Calculated properties

H2* dissociation into 2 H* on the Si-terminated IrSi(011) surface (lattice parameters b < a < c)
functional: r2SCAN+rVV10//rev-vdW-DF2
remark: the same calculation in rev-vdW-DF2 missed its lab check; the saddle is mainly another motion than the bond's breaking
forward barrier E_a,fwd, referenced to the adsorbed reactant: 0.40 eV
saddle-point energy with respect to the gaseous reactant: 0.33 eV

amorphous InGaZnO4 quenched at 3 K/ps, O atom (bonded to 1 In and 3 Zn; 3.66 Å from the defect) at an O vacancy (charge +2; the missing O was bonded to 2 Ga and 2 Zn; nearest metals Ga at 2.1 Å, Zn at 2.2 Å, Zn at 2.3 Å, Ga at 2.3 Å and In at 3.4 Å)
functional: LAK on r2SCAN geometries
remark: such values missed their lab check; a learned potential made the glass
electric quadrupole coupling constant C_Q of the O-17 nucleus: 1.25 MHz

ruthenium (#194), As substituting for Ru at the I1 intrinsic stacking fault on (0001)
functional: PBEsol on r2SCAN geometries
remark: not checked against measurements; the reference site may not be converged
segregation energy at the site closest to the fault plane (negative = bound): -0.357 eV

W2CoB2 (#71)
functional: r2SCAN + spin-orbit coupling
remark: not checked against measurements
ballistic conductance per unit area across the (111) plane: 0.701 ×10¹⁵ S/m²
average Sharvin conductance per unit area over all plane orientations: 0.682 ×10¹⁵ S/m²